First-principles data

bare Co(0001) vs. a-SiO₂ (4.1 OH/nm²), initial uptake of tricarbonyl(trimethylenemethane)ruthenium after the inhibitor ethanol (100 Pa; a layer with a one-molecule gap in each cell wherever it stays), p_precursor = 10 Pa / transition-state theory on r²SCAN+rVV10 (no better than guessing on published processes) (remark: this method missed its lab check on sticking probabilities; first steps on ideal surfaces, not a film's selectivity; one patch of a glass that a learned potential made; the limits are for a further step that takes 1 s or no time; the reference surface relaxed to a lower form; the slab has a lower form; this approach missed its lab check on selectivity; uptake on Co(0001) is rough) / lower estimate of log10 of the relative uptake rate, Co(0001) vs. SiO₂, at T = 250 °C: -3.7 / lower estimate of log10 of the relative uptake rate, Co(0001) vs. SiO₂, at T = 350 °C: -3.1 / upper limit of the log10 uptake-rate ratio Co(0001)/SiO₂ at 250 °C: -2.2 / upper limit of the log10 uptake-rate ratio Co(0001)/SiO₂ at 350 °C: 0.1
c-elemental silicon, Zn–Fe defect pair (Zn(Si)–Feᵢ), charge 0, spin 2, about Cs symmetry, nucleus: Si with 3 Si at 2.34 to 2.35 Å, 1 Zn at 2.43 Å and 1 Fe at 2.74 Å, 2.74 Å from the atom with the most spin / PBEsol on HSE06 geometries (remark: the isotropic part lacks core polarization) / ²⁹Si Fermi contact term: -14.4 MHz / ²⁹Si anisotropic hyperfine parameter b (with A∥ = a + 2b): -1.97 MHz
clean Mo(110), Cl atom (in Cl3Ta; bonded to Ta) of reacted TaCl5 (split into Cl3Ta (on Mo) and 2 × Cl (on Mo)), coverage = 0.89/nm2 / r²SCAN ΔSCF on r²SCAN+rVV10 geometries (remark: its lab check passed, but had no case like this; other products may be lower; a charge-transfer final state, so the main line may lie higher) / binding energy of the Cl 2p3/2 photoemission line (zero at the Fermi level, calibrated using one measured line): 198.66 eV
AlHBr₂(ads) on Al₃Ta(110) with Al termination / detailed balance with unit sticking on optB88-vdW//rev-vdW-DF2 (remark: the same calculation in rev-vdW-DF2 missed its lab check on binding energies) / common logarithm of the desorption rate coefficient k_des in s⁻¹ at 200 °C: -6.3 / common logarithm of the desorption rate coefficient k_des in s⁻¹ at 300 °C: -2.3 / common logarithm of the desorption rate coefficient k_des in s⁻¹ at 400 °C: 0.6
polar Pca2₁ phase of ZrO₂ with 3.12 cat.% Ba and compensating vacancies on 1.56% of O sites, (111) film, εxx = εyy = -1%, single SQS cell (Zr₃₁BaO₆₃) / r²SCAN+rVV10 (remark: not checked against measurements) / unit-cell parameter a: 5.268 angstrom / b lattice parameter: 5.043 angstrom / c-axis length: 5.088 angstrom
wurtzite AlN (P63mc), Mg on Al's site next to interstitial H, in its lowest form at each charge / HSE06 (remark: the pair may not be bound; not checked against measurements) / (0/-2) charge transition level above the VBM at -1.5% hydrostatic volume change: 4.016 eV / (0/-2) charge transition level above the VBM at +1.5% hydrostatic volume change: 3.965 eV / (0/-2) charge transition level above the VBM at -2% biaxial strain in the (001) plane: 4.196 eV / (0/-2) charge transition level above the VBM at +2% biaxial strain in the (001) plane: 3.765 eV / defect level E(0/-2) − Ev in the most stable orientation, uniaxially stressed along [100] to -1% strain: 4.038 eV / defect level E(0/-2) − Ev in the most stable orientation, uniaxially stressed along [100] to +1% strain: 3.958 eV
isolated neutral H–Zn atom pair, in the lowest electronic state located / scalar-relativistic r²SCAN / relative energy E_rel of the second-lowest vs. the lowest electronic configuration found at 0.05 Å: 0.19 eV / relative energy E_rel of the second-lowest vs. the lowest electronic configuration found at 0.07 Å: 0.20 eV / relative energy E_rel of the second-lowest vs. the lowest electronic configuration found at 0.1 Å: 0.19 eV / relative energy E_rel of the second-lowest vs. the lowest electronic configuration found at 0.125 Å: 0.21 eV / relative energy E_rel of the second-lowest vs. the lowest electronic configuration found at 0.15 Å: 0.24 eV / relative energy E_rel of the second-lowest vs. the lowest electronic configuration found at 0.2 Å: 0.33 eV
LiYGa₄ (No. 187), cell and coordinates from the r²SCAN meta-GGA / LAK / average Fermi velocity: 6.23 ×10⁵ m/s
gaseous SiCl4, name: silicon tetrachloride / ωB97M-V//ωB97X-D3(BJ) / VIE: 11.92 eV / first adiabatic ionization energy: 11.38 eV / adiabatic electron affinity: 0.66 eV
ligand exchange [Sb(OH)₃] + Cl⁻ + H⁺ ⇌ [SbCl(OH)₂] + H₂O in water / PBE0-D3(BJ)/SMD//B3LYP-D4 with 12 explicit outer waters (remark: not checked against measurements, and ωB97M-V/SMD's mean absolute error on binding constants is 1.8 log units) / logarithm of the equilibrium constant (log_10 K) at 25 °C: -0.8
the gas-phase dissociative electron attachment e⁻ + SiOBr2 → SiOBr⁻ + Br / ωB97M-V//ωB97X-D3(BJ) (remark: not checked against measurements) / thermochemical onset at 0 K: 0.16 eV
low-cristobalite SiO₂ (101) facet terminated by single silanols at 4.9/nm², Si atom (bonded to 2 F, and to O of the surface) of intact adsorbed SiF2, coverage = 0.61/nm2 / r²SCAN+rVV10 (remark: at best metastable, as a reacted form is lower) / length of the shortest silicon–fluorine bond: 1.64 angstrom / maximum Si–F bond length: 1.65 angstrom / Si(adsorbate)-O(surface) bond distance: 2.07 angstrom / z − z(top heavy atom of the adsorbate-free surface): 1.9 angstrom
gas-phase ion-pair formation e⁻ + tBuCOOH → (CH3)3CCO⁺ + OH⁻ + e⁻, parent molecule: pivalic acid / r²SCAN-D4//ωB97X-D3(BJ) (remark: not checked against measurements) / thermochemical onset at 0 K: 9.38 eV
electron-induced heterolytic cleavage SO₂Cl → SOCl⁺ + O⁻ in the gas phase / ωB97M-V//ωB97X-D3(BJ) (remark: not checked against measurements) / thermochemical onset at 0 K: 11.59 eV
titanium disilicide (No. 70), migration of the O interstitial, axes a, b, c in order of increasing length, highest-energy saddle-point configuration for migration in the (010) plane, 2 Si and 1 Ti around O / r2SCAN / closest O-Si contact: 1.67 angstrom / closest O-Ti contact: 1.90 angstrom / shortest distance from O to any Si site of the undistorted host lattice: 1.01 angstrom / jump length λ of the oxygen atom: 1.59 angstrom
aqueous cleavage of the Si-H bond of Si(OSiH3)3-H (a cluster model of silicon's native oxide) by HF2⁻ with NH4⁺, 1 M pre-complexed etchant, +3 explicit H2O, associative route / ωB97M-V/SMD//B3LYP-D4 (remark: this method missed its lab check) / overall free-energy barrier ΔG‡ (25 °C, largest climb from the reactants or any earlier minimum): 78.7 kJ/mol / per-bond log10 TST rate (rate in s⁻¹) for 1 M preassociated etchant at T = 25 °C: -1.0
hafnium zirconate (No. 7), Cu at the Hf position (Cu(Hf)), polar orthorhombic phase, Hf and Zr in alternate (001) planes, charge 0, spin 3/2, about C1 symmetry, nucleus: O with 1 Cu at 2.03 Å, 1 Hf at 2.36 Å and 1 Zr at 2.37 Å, 2.03 Å from the atom with the most spin / PBEsol on HSE06 geometries (remark: a lower, rearranged state exists) / ¹⁷O A_iso: -21.2 MHz / anisotropic ¹⁷O hyperfine coupling constant b (A∥ = a + 2b): -28.3 MHz / quadrupolar coupling constant χ of oxygen-17: -8.42 MHz / net unpaired spin inside the atomic Voronoi polyhedron: 0.789 electrons
CH₂CNHCH* → CH₂CNHC* + H* on Rh(111) / harmonic transition-state theory on rev-vdW-DF2 (remark: this method missed its lab check on barriers) / log10 of the forward rate constant in s⁻¹ at 200 °C: 6.4 / log10 of the forward rate constant in s⁻¹ at 300 °C: 7.6 / log10 of the forward rate constant in s⁻¹ at 400 °C: 8.5 / log10(k_rev/s⁻¹) at 300 °C, per site at unit coverages: 7.5
ZrSi2 (Cmcm) / r2SCAN (remark: not checked against measurements) / ρλ along the a axis at constant λ: 22.0 ×10⁻¹⁶ Ω m² / product of bulk resistivity and electron mean free path for current along b, with constant mean free path: 41.1 ×10⁻¹⁶ Ω m² / ρ₀λ product along c (constant mean free path approximation): 18.3 ×10⁻¹⁶ Ω m² / (ρ₀λ)_avg, average over transport directions, constant mean free path: 24.1 ×10⁻¹⁶ Ω m²
substitutional Ta atom in the top layer of Ru(10-10) / RPBE on rescaled rev-vdW-DF2 geometries (remark: the same calculation in rev-vdW-DF2 missed its lab check on pure metals) / substitution energy of Ta for Ru relative to bulk Ta and bulk Ru: -0.95 eV / segregation energy relative to the equivalent site 4.6 Å below the surface (negative if this site is favored): -0.20 eV
gas-phase ion-pair formation e⁻ + Me2C=CH2 → CH3CCH2⁺ + CH3⁻ + e⁻, parent molecule: isobutene / ωB97M-V//ωB97X-D3(BJ) (remark: not checked against measurements) / thermochemical onset at 0 K: 11.51 eV
MoO(OH)Cl₂ bound to the (001) face of β-Mo₂N terminated by both molybdenum and nitrogen / r²SCAN+rVV10//rev-vdW-DF2 (remark: the same calculation in rev-vdW-DF2 missed its lab check) / E_form using solid Mo and HCl, H₂O and H₂ gases as references: -6.26 eV
clean Au(111), ordered monolayer of the thiol C2H6S (R-SH → RS* + ½ H2, R = ethyl), packing density 4.58 molecules/nm², 1 per supercell / BEEF-vdW on rev-vdW-DF2 geometries (remark: this kind of calculation missed its lab check; without the metal adatoms that real thiolates bind; such changes were mostly too negative; without the herringbone reconstruction) / work-function modification Δϕ due to the coating: -1.25 eV
the gas-phase dissociative electron attachment e⁻ + ReOCl → ReCl⁻ + O / CCSD(T)//ωB97X-D3(BJ) (remark: not checked against measurements; some of this molecule's thresholds have a large triples correction; includes a large, rough spin-orbit shift) / thermochemical onset at 0 K: 4.90 eV